- cristobalite-like BO₄P, +1% (100) biaxial strain: MACE-MPA-0+D3(BJ) (machine-learned potential) strain energy per atom 1.276 meV/atom, average in-plane stress (tensile positive) 1.891 GPa
- tetragonal B₂NP (P4̄m2), uniaxial strain ε = +4.5% along [001]: GFN1-xTB (tight binding) strain energy per atom 21.74 meV/atom, σ (uniaxial, tension positive) 17.69 GPa
- monoclinic AlBN₂ (Pm), applied [010]–[100] shear of +1.8%: LDA strain energy per atom 0.307 meV/atom, τ 0.596 GPa
- rhombohedral AlInO₃ (R3m), (0001) biaxial strain, ε_∥ = -1.5%, ε_⊥ = 0: PET-OMAD-S+D3(BJ) (machine-learned potential) strain energy per atom 7.289 meV/atom, average in-plane stress (tensile positive) -7.504 GPa
- wurtzite InN (P6₃mc), (0001) biaxial strain, ε_∥ = -2.4%, ε_⊥ = 0: GFN1-xTB (tight binding) strain energy per atom 11.55 meV/atom, average in-plane stress (tensile positive) -4.680 GPa
- cubic AlAs, (001) biaxial strain, ε_∥ = -2.25%, ε_⊥ = 0: MACE-MPA-0 (machine-learned potential) strain energy per atom 14.43 meV/atom, average in-plane stress (tensile positive) -4.572 GPa
- cubic Au₂S (Pn3̄m), (001) biaxial strain, ε_∥ = +2%, ε_⊥ = 0: PBEsol strain energy per atom 9.197 meV/atom, average in-plane stress (tensile positive) 3.003 GPa
- AuIn2 (Fm-3m), -0.5% uniaxial strain along [001]: SevenNet-0 (machine-learned potential) strain energy per atom 0.052 meV/atom, σ (uniaxial, tension positive) -0.132 GPa
- β-cristobalite O₂Si (I4̄2d), +2% (001) biaxial strain: non-SCC DFTB (tight binding) strain energy per atom 1.399 meV/atom, average in-plane stress (tensile positive) 0.799 GPa
- rhombohedral GeTe, +3% (112̄0) biaxial strain: LDA strain energy per atom 14.16 meV/atom, average in-plane stress (tensile positive) 2.631 GPa
- trigonal CSi (P3m1), uniaxial strain ε = -1% along [11̄00]: PET-OMAD-S (machine-learned potential) strain energy per atom 1.368 meV/atom, σ (uniaxial, tension positive) -4.181 GPa
- tetragonal Ge₂Si (I4₁/amd), +1% (001) biaxial strain: GFN1-xTB (tight binding) strain energy per atom 1.575 meV/atom, average in-plane stress (tensile positive) 1.051 GPa
- B3 AlP, ε = +2% along [001], all other strain components zero: GFN1-xTB (tight binding) strain energy per atom 2.653 meV/atom, σ (uniaxial, tension positive) 1.941 GPa
- hexagonal Ga₂Y (P6/mmm), +1.2% (0001) biaxial strain: PET-OMAD-S (machine-learned potential) strain energy per atom 3.230 meV/atom, average in-plane stress (tensile positive) 2.012 GPa
- wurtzite AlN (P6₃mc), uniaxial strain ε = -1.2% along [11̄00]: PBE strain energy per atom 1.675 meV/atom, σ (uniaxial, tension positive) -3.763 GPa
- GaAlP2 (P3m1), -1% uniaxial strain along [0001]: GFN1-xTB (tight binding) strain energy per atom 0.925 meV/atom, σ (uniaxial, tension positive) -1.345 GPa